* Fe3 Mn1 Pt12 (space group Im-3m): PBEsol (remark: not the ground state) formation energy per atom -0.2 eV/atom
* Sc2GeI2 (space group R-3m): r2SCAN+D3(BJ) formation energy per atom -1.4 eV/atom
* Cd3 Mg1 S3 Se1 (space group P4/mmm): HSE06 (remark: doubtful: it includes the strain energy of another functional's geometry) formation energy per atom -0.8 eV/atom
* Au1 Co1 Cu3 In1 (space group P3m1): PET-OMat-S (machine-learned potential) formation energy per atom 0.1 eV/atom
* RhPt5Cu4 (space group P4/mmm): RPA@r2SCAN formation energy per atom -0.1 eV/atom
* Ag5 Al6 (space group Immm): MACE-MPA-0 (machine-learned potential) (remark: doubtful: it relaxed to a cell whose proportions differ from the given one's by over 8%) formation energy per atom 0.0 eV/atom
* Ni5Cu3 (space group Cmmm): LDA (remark: doubtful: it includes the strain energy of another functional's geometry) formation energy per atom 0.0 eV/atom
* Pb2 Te3 (space group P1): SevenNet-l3i5 (machine-learned potential) formation energy per atom -0.2 eV/atom
* Ga1 In1 Li2 Te4 (space group I-42m): PET-OMat-S (machine-learned potential) formation energy per atom -0.6 eV/atom
* TaZrSe2 (space group P63/mmc): r2SCAN+SOC formation energy per atom -0.6 eV/atom
* MgTiH6 (space group R-3): PBEsol formation energy per atom 0.1 eV/atom
* As1 C2 In1 V4 (space group P-6m2): PBEsol formation energy per atom -0.5 eV/atom
* C1 Ga1 Ir3 (space group Pm-3m): HSE06 formation energy per atom 0.2 eV/atom
* HfNbSnS6 (space group P-31c): r2SCAN+D3(BJ) formation energy per atom -1.2 eV/atom
* Ni5Au (space group P4/mmm): PBEsol formation energy per atom 0.1 eV/atom
* Al1 As4 Ga1 In2 (space group I-42m): LDA (remark: doubtful: it includes the strain energy of another functional's geometry) formation energy per atom -0.3 eV/atom
* O3 Sb1 Sr1 (space group C2/m): SevenNet-l3i5 (machine-learned potential) formation energy per atom -2.0 eV/atom
* In5 Zn1 Zr4 (space group P4/mmm): vdW-DF3-opt2 formation energy per atom -0.2 eV/atom
* Hf1 Ni1 Si3 (space group Cmmm): r²SCAN formation energy per atom -0.5 eV/atom
* Ge1 Ir8 (space group I4/mmm): OFR2 (remark: doubtful: it includes the strain energy of another functional's geometry) formation energy per atom 0.1 eV/atom
* Au4 La1 Sn1 (space group F-43m): revTPSS formation energy per atom -0.5 eV/atom
* Ca1 Mg2 S3 (space group C2/c): r²SCAN formation energy per atom -1.9 eV/atom
* AgInAl2Te4 (space group I-4): AM05 formation energy per atom -0.2 eV/atom
* Mo1 Pd8 V1 (space group P4/m): r²SCAN formation energy per atom -0.1 eV/atom